Q: What does RPBE//r2SCAN+rVV10 give for ethanol adsorbed on pristine Ru(0001) (1.01 nm² supercell) (remark: not checked against measurements)?
A: The E_ads of the molecule (negative = bound) is 0.02 eV.